| crystal | symmetry | case | theory | remark | result |
|---|---|---|---|---|---|
| hexagonal TaN | P-62m | Ni_i diffusion | PBEsol on r²SCAN geometries | not checked against measurements; may not be converged with the cell's size | formation energy of the highest transition state for Ni migration, referenced to bulk Ni 7.30 eV |
| hexagonal Ti | P6_3/mmc | Ni_i diffusion | DFT (r2SCAN) | not checked against measurements | formation energy of the highest transition state for Ni migration, referenced to bulk Ni 1.26 eV |
| tetragonal WSi2 | I4/mmm | Ga_i diffusion | optB86b-vdW on r²SCAN geometries | not checked against measurements; may not be converged with the cell's size; a lower, disordered structure isn't counted | formation energy of the highest transition state for Ga migration, referenced to bulk Ga 6.59 eV |